* WTi4C5 in R-3m: r²SCAN, for the best-conducting or the mean polarisation (remark: above a zero of ε1 at 0.47 eV that is too damped to count) lowest plasmon excitation energy (polarization-averaged or polarized along the best-conducting direction) 12.51 eV
* Zr2CN in R-3m: r²SCAN, for the best-conducting or the mean polarisation (remark: above a zero of ε1 at 2.09 eV that is too damped to count) lowest plasmon excitation energy (polarization-averaged or polarized along the best-conducting direction) 15.28 eV
* Bi3AsSe2 in C2/c, wavelength: 555, thickness: 200: PBEsol, for the best-conducting or the mean polarisation (remark: above a zero of ε1 at 6.73 eV that is too damped to count) lowest plasmon excitation energy (polarization-averaged or polarized along the best-conducting direction) 16.64 eV
* Zn2Ni5Si in I4/mmm: r²SCAN, for the best-conducting or the mean polarisation (remark: above a zero of ε1 at 3.60 eV that is too damped to count) lowest plasmon excitation energy (polarization-averaged or polarized along the best-conducting direction) 16.48 eV
* LiLa3Se4 in Cmmm: r²SCAN+rVV10, for the best-conducting or the mean polarisation lowest plasmon excitation energy (polarization-averaged or polarized along the best-conducting direction) 1.57 eV
* Be2Zr3B4 in C2/m: r²SCAN, for the best-conducting or the mean polarisation (remark: above a zero of ε1 at 1.81 eV that is too damped to count) lowest plasmon excitation energy (polarization-averaged or polarized along the best-conducting direction) 19.69 eV
* Ir2Zr3Y in Fd-3m: r²SCAN, for the best-conducting or the mean polarisation (remark: above a zero of ε1 at 0.56 eV that is too damped to count) lowest plasmon excitation energy (polarization-averaged or polarized along the best-conducting direction) 13.55 eV
* Rh4FeSi2 in R-3m: r²SCAN, for the best-conducting or the mean polarisation (remark: above a zero of ε1 at 0.58 eV that is too damped to count) lowest plasmon excitation energy (polarization-averaged or polarized along the best-conducting direction) 20.59 eV
* filled skutterudite Fe4LaSb12, wavelength: 633, thickness: 10: r²SCAN, for the best-conducting or the mean polarisation (remark: above a zero of ε1 at 0.28 eV that is too damped to count) lowest plasmon excitation energy (polarization-averaged or polarized along the best-conducting direction) 16.12 eV
* In2As2Te5 in P-3m1: r²SCAN, for the best-conducting or the mean polarisation lowest plasmon excitation energy (polarization-averaged or polarized along the best-conducting direction) 16.84 eV
* Ta2Se in C2/m: r²SCAN, for the best-conducting or the mean polarisation (remark: above a zero of ε1 at 1.06 eV that is too damped to count) lowest plasmon excitation energy (polarization-averaged or polarized along the best-conducting direction) 22.12 eV
* Ga8Te in I4/mmm: r²SCAN, for the best-conducting or the mean polarisation lowest plasmon excitation energy (polarization-averaged or polarized along the best-conducting direction) 13.65 eV
* La4CO3 in Cmmm: r²SCAN, for the best-conducting or the mean polarisation (remark: above a zero of ε1 at 1.92 eV that is too damped to count) lowest plasmon excitation energy (polarization-averaged or polarized along the best-conducting direction) 12.10 eV
* Mn2ErB6 in Immm, wavelength: 633, thickness: 10: r²SCAN, for the best-conducting or the mean polarisation (remark: above a zero of ε1 at 0.39 eV that is too damped to count) lowest plasmon excitation energy (polarization-averaged or polarized along the best-conducting direction) 21.28 eV
* Ga2Pd2Ca3 in Pbcm: r²SCAN, for the best-conducting or the mean polarisation (remark: above a zero of ε1 at 3.72 eV that is too damped to count) lowest plasmon excitation energy (polarization-averaged or polarized along the best-conducting direction) 11.81 eV
* ZrSc in P-6m2: r²SCAN, for the best-conducting or the mean polarisation (remark: above a zero of ε1 at 0.48 eV that is too damped to count) lowest plasmon excitation energy (polarization-averaged or polarized along the best-conducting direction) 8.48 eV